{"compound": "MgHN", "space_group": "Ama2, #40", "method": "HISS", "calculated electronic band gap [eV]": 4.79}
{"compound": "BaSF", "space_group": "C2/m", "system": "(100) surface, 11.7 Å film", "method": "vdW-DF3-opt1", "remark": "doubtful: it includes the strain energy of another functional's geometry", "surface formation energy [J m-2]": 0.80}
{"compound": "IrSr2", "system": "film with its surfaces parallel to the (110) planes, about 8 Å thick, with Rh for the outermost Ir", "method": "r2SCAN", "E_vac − E_F [eV]": 2.80}
{"compound": "ZrTe2", "space_group": "R-3m", "system": "sheet, 1 layer", "method": "r2SCAN+D3(BJ)", "ΔE_f [eV atom⁻¹]": -0.95}
{"compound": "CoRu2Sc3", "space_group": "Cmmm, #65", "system": "(010) surface, 19.9 Å film", "method": "BEEF-vdW", "E_vac − E_F [eV]": 4.33}
{"compound": "W3Nb4", "system": "film with its surfaces parallel to the (0001) planes, about 13 Å thick ({111} on the underlying cubic axes), with Cr for the outermost W", "method": "PBEsol", "remark": "doubtful", "density of electronic states g(E) within roughly 0.2 eV on either side of the Fermi level [states/eV per atom]": 0.918}
{"compound": "Hf4Ru3Ir", "space_group": "I4/mmm", "method": "PBEsol", "B_0 [GPa]": 215}
{"compound": "Mg5AuZn2", "space_group": "I4/mcm", "method": "PBEsol", "elastic stiffness constant C33 [GPa]": 66.76, "elastic stiffness constant C44 [GPa]": 35.32, "ν_H": 0.274}
{"compound": "InCdSbTe", "space_group": "R3m, #160", "system": "bismuth substituting for antimony, 1 in 7", "method": "TASK", "calculated maximum gap around the Fermi energy [eV]": 0.687, "calculated HOMO-LUMO gap [eV]": 0.687}
{"compound": "La4CaTe5", "space_group": "I4/mmm, #139", "system": "(001) surface, 16.0 Å film", "method": "HISS", "density of electronic states g(E) within roughly 0.2 eV on either side of the Fermi level [states/eV per atom]": 0.358}
{"compound": "Ni7Pt2Ca3", "space_group": "R-3m, #166", "method": "PBEsol", "a [Å]": 5.012, "c [Å]": 24.56}
{"compound": "Sc5PS4", "space_group": "Immm, #71", "system": "(001) surface, 9.1 Å film", "method": "HSE06", "calculated electronic band gap [eV]": 0.00}